Compound, Symmetry, Theory, Remark, Formation energy [eV/atom]
IrAsF6, R-3, HSE06, -, -1.7
La5CoPb3, No. 193, PBE, -, -0.5
CrCu7, No. 225, LDA, doubtful: it includes the strain energy of another functional's geometry, 0.2
La2GaAl2Ge, No. 187, LAK, doubtful: it includes the strain energy of another functional's geometry, -0.7